Cu-terminated θ-CuAl2(211) with a flat, clean surface, cut with its top layer 0.21 Å above the next (Al) layer, primitive surface cell
functional: LAK + Boltzmann transport
remark: the same calculation in r2SCAN missed its lab check on pure metals
diffuseness 1 - p of electron scattering (share of drift momentum lost, 0 if specular): 0.869
added resistivity times thickness per surface of a thick film (averaged over current directions): 12.85 μΩ cm nm
added resistivity times thickness per surface of a thick film (current along [1-1-1]): 12.78 μΩ cm nm
added resistivity times thickness per surface of a thick film (current perpendicular to [1-1-1]): 12.91 μΩ cm nm
diffuseness 1 - p of electron scattering (share of drift momentum lost, 0 if specular) (before relaxation): 0.824
added resistivity times thickness per surface of a thick film (if it were fully diffuse): 14.79 μΩ cm nm

h-BN-like GaN with 4.17% In substitution on the cation sublattice, layers constrained to be planar, fully relaxed, single Ga46In2N48 SQS
functional: r²SCAN+rVV10
mean Bader charge of Ga: 1.71 e
mean Bader charge of In: 1.65 e
mean Bader charge of N: -1.70 e

gas-phase dissociative electron attachment e⁻ + RuEt(CO)2 → Ru(CO)2 + C2H5⁻
functional: PBE0-D3(BJ)//ωB97X-D3(BJ)
remark: not checked against measurements
thermochemical threshold energy at 0 K: 2.94 eV

the aqueous equilibrium [CrCl4(H2O)2]⁻ + Cl⁻ ⇌ [CrCl5(H2O)]²⁻ + H2O
functional: PBE0-D3(BJ)/SMD//B3LYP-D4 with no outer waters
remark: the same calculation in ωB97M-V/SMD missed its lab check; the method's mean absolute error on like measurements is 8.8 log units
log10 of the binding constant at 25 °C: 0.7

α-Al2O3 (R-3c), interstitial cobalt atom, ground-state configuration in each charge state
functional: HSE
remark: not checked against measurements
relaxation volume (charge +2, Fermi level at the valence band top): 12.3 Å³
relaxation volume (charge +2, Fermi level at the conduction band bottom): 28.7 Å³

dissociative (e,2e) ionization of gas-phase SiF3(NH2) to NH2⁺ and neutral SiF3
functional: r²SCAN-D4//ωB97X-D3(BJ)
remark: not checked against measurements
thermochemical threshold energy at 0 K: 15.88 eV

monoclinic HfO2 (P21/c), iron-on-hafnium substitution, spin magnetic moments of 5 and 4 μB in charge states -1 and -2, respectively
functional: DD-r²SCAN
remark: the host also self-traps holes; such barriers missed their lab check, and real ones can be far lower
Marcus capture barrier (hole capture at charge -2): 2.49 eV

SiHOH* dissociation into OH* and SiH* on Mo(110)
functional: harmonic transition-state theory on r²SCAN+rVV10//rev-vdW-DF2
remark: the same calculation in rev-vdW-DF2 missed its lab check on barriers
log10 of the forward rate constant in s⁻¹ (200 °C): 4.2
log10 of the forward rate constant in s⁻¹ (300 °C): 5.6
log10 of the forward rate constant in s⁻¹ (400 °C): 6.5
log10 of the backward rate constant in s⁻¹ (300 °C, per site at unit coverages): 3.3

gas-phase dissociation GaMe(SH)⁺ → Ga(SH)⁺ + CH3
functional: ωB97M-V//ωB97X-D3(BJ)
remark: not checked against measurements
dissociation energy at 0 K: 3.42 eV

3C-SiC, erbium-on-carbon substitution
functional: r²SCAN
distance from the Er atom to its nearest neighbour, C (charge 0): 2.43 Å
displacement of the Er atom from the lattice site (charge 0): 0.92 Å

surface reaction TaBr5* + SiI3* ⟶ TaBr4* + SiBrI3* on the Si-terminated TaSi2(10-12) slab
functional: rev-vdW-DF2
remark: this method puts whole depositions too far uphill
reaction energy (each species adsorbed separately): 0.69 eV

Cu(111) (clean surface), bis(ethylcyclopentadienyl)ruthenium adsorbed on a full inhibitor layer of HCOOH (bound by HCOOH → CHO2* + ½ H2; 6.7 per nm²), 1.48 nm² surface unit cell
functional: rev-vdW-DF2//r²SCAN+rVV10
remark: not checked against measurements
molecular adsorption energy (negative if bound): -0.84 eV

vacancy-compensated Ca-doped Pca2₁ HfO2, Ca on 3.12% of cation sites and vacancies on 1.56% of O sites, 0% biaxial strain relative to the polar phase's (111) plane, lowest-energy orientation for this phase, one Hf31CaO63 SQS cell
functional: r²SCAN+rVV10
remark: not checked against measurements
energy relative to the polar Pca21 film: 0.0 meV per formula unit

the gas-phase dissociation MoClBr4 → MoBr4 + Cl
functional: PBE0-D3(BJ)//ωB97X-D3(BJ)
remark: not checked against measurements
bond dissociation energy at 0 K: 1.84 eV

gaseous PtI⁺, triplet, cation of: platinum monoiodide
functional: ωB97M-V//ωB97X-D3(BJ)
remark: the singlet is spin-contaminated, so the true gap is probably about twice this; the ion may have a lower form
electronic energy of the singlet relative to the triplet: 0.08 eV

interstitial O in a stack of monoclinic HfO2(010) sandwiched between TiN(001) electrodes, in monoclinic HfO2, 4.1 Å from the outermost electrode plane at interface 1, 9.4×10¹³ cm⁻²
functional: HSE
remark: one site in one model; includes another atom's leaving its site; includes a wider rearrangement of the stack; only its sign was checked against measurements
shift of the electron barrier (positive if the effective work function rises): 0.71 eV

beta-Si3N4, vanadium-on-silicon substitution, orientation-averaged, defect charge -1, spin moment 2 μ_B, concentration 1·10²⁰ cm⁻³, neglecting scattering by free electrons and holes
functional: PBEsol (partly with r²SCAN force constants) + T-matrix and Boltzmann transport
remark: the same calculation in r2SCAN missed its lab check on dopants that give free carriers; the defect's scattering is probably a little low; leaves out scattering by the defect's spin or reorientation; this method makes the pure crystal's conductivity far too high
lattice thermal conductivity at 300 K (free paths limited by boundaries to 20 nm): 16.1 W/(m K)
lattice thermal conductivity at 300 K (free paths limited by boundaries to 100 nm): 28.5 W/(m K)
lattice thermal conductivity at 300 K (free paths limited by boundaries to 1000 nm): 45.3 W/(m K)

amorphous InGaZnO4 cooled from the melt at 270 K/ps, O atom (neighbours Ga at 1.90 Å (which has 4 O), Ga at 1.91 Å (4 O), Zn at 2.11 Å (5 O), In at 2.27 Å (5 O)), sample 7, generated by quenching, no defect introduced
functional: r²SCAN ΔSCF
remark: not checked against measurements; a learned potential made the glass
core-level O 1s binding-energy shift (relative to its element's mean in the defect-free film): 0.45 eV

a-Ga2O3, Ga atom (bonded to 4 O at 1.82 to 1.88 Å) (the highest in coupling of 3 such), sample 4, generated by quenching, no defect introduced
functional: r²SCAN with semicore states
remark: such values missed their lab check; a learned potential made the glass
quadrupole coupling C_Q of ⁷¹Ga: 15.0 MHz

clean (111) surface of Ir, reaction Hf(NMe2)4 → Hf(NMe2)3* + NMe2* (dissociative adsorption), surface cell area 1.02 nm²
functional: r²SCAN+rVV10
remark: crowded by its periodic images; the saddle covers only a later part of the step
Bader charge of the reacting Ir atom at the transition state: 0.21 e
Bader charge of the reacting Hf atom at the transition state: 2.25 e
Bader charge of the reacting N atom at the transition state: -1.03 e

clean Si(001)-(2×1) under −3.0% biaxial strain, reaction Sb (adatom) + Si (top layer) → Sb (top layer) + Si (adatom) (an adatom's exchange into the top layer), surface cell area 2.22 nm²
functional: HSE06-D3(BJ)//r²SCAN+rVV10
remark: not checked against measurements
activation barrier: 1.07 eV
reverse barrier: 1.16 eV

CH3CH2CH2C adsorbed on the Rh(111) surface
functional: optB88-vdW//rev-vdW-DF2
remark: the same calculation in rev-vdW-DF2 missed its lab check
formation energy (against CH4(g) and H2(g)): 1.95 eV

amorphous multicomponent oxide with In, Ga and Zn cations in a mole ratio of 2:2:1, O atom (bonded to 3 Ga; 2.74 Å from the defect) at interstitial H (charge +1; as a hydroxyl; nearest metals Ga at 2.5 Å, In at 2.7 Å, Ga at 2.8 Å, Zn at 2.8 Å and In at 2.9 Å)
functional: r²SCAN
remark: such values missed their lab check; a learned potential made the glass
quadrupole coupling C_Q of ¹⁷O: -2.81 MHz
field-gradient asymmetry η: 0.66

Al(CH3)Cl* → Al(CH3)* + Cl* step on the Al-terminated γ-TiAl(110) slab
functional: harmonic transition-state theory on r²SCAN+rVV10//rev-vdW-DF2
remark: the same calculation in rev-vdW-DF2 missed its lab check on barriers; the slab's lower magnetic state isn't used
log10 of the forward rate constant in s⁻¹ (200 °C): 10.7
log10 of the forward rate constant in s⁻¹ (300 °C): 11.0
log10 of the forward rate constant in s⁻¹ (400 °C): 11.3
log10 of the backward rate constant in s⁻¹ (300 °C, per site at unit coverages): 11.9

polar orthorhombic (Pca21) ZrO2 with Ge on 3.12% of the cation sites and uncompensated vacancies on 1.56% of the O sites, stress-free, one quasi-random Zr31GeO63 cell
functional: GGA-PBEsol
remark: not checked against measurements
lattice constant a: 5.264 Å
lattice constant b: 5.044 Å
lattice constant c: 5.082 Å

hexagonal GaN, vacancy on the gallium sublattice, charge -1, spin 1, about Cs symmetry, nucleus: N with 3 Ga at 1.92 to 1.93 Å, with the most spin, mean of 2 alike
functional: DD-PBE0 on HSE06 geometries
isotropic ¹⁴N hyperfine coupling a: 17.0 MHz
axial ¹⁴N hyperfine coupling b (A∥ = a + 2b): 18.5 MHz
quadrupole coupling eQVzz/h of ¹⁴N: 3.85 MHz
net spin on the atom (in its Voronoi cell): 0.806 electrons

single Ru adatom on clean α-MoO3(010), not reacted with the substrate
functional: rev-vdW-DF2
remark: the same calculation in r2SCAN+rVV10 missed its lab check
binding energy against the free atom (positive if bound): 4.20 eV

W(110) (clean surface), MoCl5 adsorbed on a full inhibitor layer of acetic acid (bound by AcOH → C2H3O2* + ½ H2; 7.4 per nm²), 1.48 nm² surface unit cell, gas-phase pressure of 10 Pa
functional: transition-state theory on rev-vdW-DF2//r²SCAN+rVV10
remark: not checked against measurements; each molecule is taken to wait as the bound ion; the adsorbed precursor is ionized, so this holds only at about one per cell; with estimated vibrations
log10 of the equilibrium fractional coverage by the intact molecule, ignoring reactions (400 °C): -2.9

5-atom Sb cluster on a single sheet of h-BN, not reacted with the substrate
functional: rev-vdW-DF2
remark: the same calculation in r2SCAN+rVV10 missed its lab check
energy of the heaped or upright form less the flat-lying form: -1.98 eV

an extra Mo atom in amorphous SiOₓ with x = 1.5, charge +1, mean over cells
functional: PBEsol on r²SCAN geometries
remark: not checked against measurements; the glass is a bond-switching model; an electronic state is unsure; a saddle is unconfirmed
barrier to migrate 10 Å from its lowest site: 2.20 eV

amorphous Ta2O5 film surface with an areal OH density of 4.7/nm², HfCl4 adsorbed, 1.27 nm² surface unit cell, gas-phase pressure of 10 Pa
functional: transition-state theory on ωB97M-V//r²SCAN+rVV10
remark: not checked against measurements; one patch of a glass that a learned potential made; the slab has a lower form
log10 of the equilibrium fractional coverage by the intact molecule, ignoring reactions (250 °C): 0.0

Sc(C2H5)Br2(ads) → ScBr2(ads) + C2H5(ads) on mixed-terminated (Al/Sc) Al3Sc(111)
functional: optB88-vdW//rev-vdW-DF2
remark: this method puts whole depositions too far uphill
reaction energy (each species adsorbed separately): 0.17 eV